Simulation summary

LaMg2Sb2 (I4/mmm, No. 139)
functional: r²SCAN+rVV10
per-atom electron population of the occupied La(5d) states: 2.2
occupied La 5d band center relative to the Fermi level: -2.35 eV
per-atom electron population of the occupied La(4f) states: 0.2
occupied La 4f band center relative to the Fermi level: -1.88 eV
per-atom electron population of the occupied Sb(5s) states: 1.7
occupied Sb 5s band center relative to the Fermi level: -10.00 eV

Ni15IrZn4 (P4/mmm, No. 123)
functional: r²SCAN
per-atom electron population of the occupied Ni(3d) states: 8.9
occupied Ni 3d band center relative to the Fermi level: -1.99 eV
per-atom electron population of the occupied Ir(5d) states: 8.1
occupied Ir 5d band center relative to the Fermi level: -3.70 eV
per-atom electron population of the occupied Zn(3d) states: 10
occupied Zn 3d band center relative to the Fermi level: -7.31 eV

Ca2Ru12P7 (P-6, No. 174)
functional: r²SCAN
per-atom electron population of the occupied Ru(4d) states: 7.4
occupied Ru 4d band center relative to the Fermi level: -2.72 eV
per-atom electron population of the occupied P(3p) states: 3.4
occupied P 3p band center relative to the Fermi level: -5.14 eV

KLi2AgI4 (I-42m, No. 121)
functional: r²SCAN+rVV10
per-atom electron population of the occupied K(3p) states: 6.0
centroid of the occupied K 3p PDOS (E_VBM = 0): -12.99 eV
per-atom electron population of the occupied Ag(4d) states: 10
centroid of the occupied Ag 4d PDOS (E_VBM = 0): -2.31 eV
per-atom electron population of the occupied I(5p) states: 5.6
centroid of the occupied I 5p PDOS (E_VBM = 0): -1.57 eV